At the r2SCAN shifted to the HSE06 gap level, CaAsP (No. 9) shows a long-wavelength index of refraction of 3.37, an optical permittivity ε$_{opt}$ of 11.4, a RI at 589 nm of 3.85, a long-wavelength birefringence of 0.581, a Δn(589 nm) of 0.451 and an energy at which direct absorption first reaches 1 per micrometre of 1.27 eV.